DFT results

compound	space group	theory	λep (r2SCAN)
PtPb	P6_3/mmc	linear response in r²SCAN	0.74
WRhPd	Imm2	linear response in r²SCAN	0.45
Ra4PdPt4Cd	C2/m	linear response in r²SCAN	0.14
Ra4Pb3Sn	Pmm2	linear response in r²SCAN	0.20
Ho8Th	I4/mmm	linear response in r²SCAN	0.89
Zr2Nb3In	P4/mmm	linear response in r²SCAN	1.20
Pm3Pd20P6	Fm-3m	linear response in r²SCAN	0.55
ε-Cu3Sn	Pmmn	linear response in r²SCAN	0.28